{"compound": "tetragonal MgHf₂Zr", "space_group": "P4mm, No. 99", "method": "SCAN+rVV10", "remark": "doubtful: it includes the strain energy of another functional's geometry", "heat of formation [eV/atom]": 0.02}
{"compound": "orthorhombic La₂Zn₇Ag", "space_group": "Amm2, No. 38", "method": "DFT-r2SCAN", "heat of formation [eV/atom]": -0.33}
{"compound": "orthorhombic SrInGaO₄", "space_group": "Imma, No. 74", "method": "MACE-MPA-0 (machine-learned potential)", "heat of formation [eV/atom]": -2.13}
{"compound": "monoclinic SnGePbSi₅", "space_group": "Cm, No. 8", "method": "PET-OMAD-S (machine-learned potential)", "heat of formation [eV/atom]": 0.19}
{"compound": "rhombohedral CaPd₂NiGa₄", "space_group": "R3̄m, No. 166", "method": "DFT-PBEsol", "heat of formation [eV/atom]": -0.56}
{"compound": "orthorhombic Ca₂IrPdZn", "space_group": "Imm2, No. 44", "method": "DFT-HSE06", "remark": "doubtful: it includes the strain energy of another functional's geometry", "heat of formation [eV/atom]": -0.60}
{"compound": "tetragonal Co₅NiIn₂", "space_group": "I4/mmm, No. 139", "method": "DFT-r2SCAN", "remark": "doubtful: it includes the strain energy of another functional's geometry", "heat of formation [eV/atom]": 0.19}
{"compound": "cubic LaYAgCu", "space_group": "F4̄3m, No. 216", "method": "r2SCAN+SOC", "heat of formation [eV/atom]": -0.20}
{"compound": "hexagonal HfCoAl", "space_group": "P6̄2m, No. 189", "method": "SCAN+rVV10", "remark": "doubtful: it includes the strain energy of another functional's geometry", "heat of formation [eV/atom]": -0.57}
{"compound": "Pb5SSe4", "space_group": "Immm", "method": "DFT-HSE06", "heat of formation [eV/atom]": -0.60}
{"compound": "monoclinic Fe₃Co₈Ni₂", "space_group": "C2/m, No. 12", "method": "SevenNet-0 (machine-learned potential)", "heat of formation [eV/atom]": -0.02}
{"compound": "monoclinic ScIrGa₂", "space_group": "P2₁/m, No. 11", "method": "DFT-HSE06", "remark": "doubtful: it includes the strain energy of another functional's geometry", "heat of formation [eV/atom]": -0.85}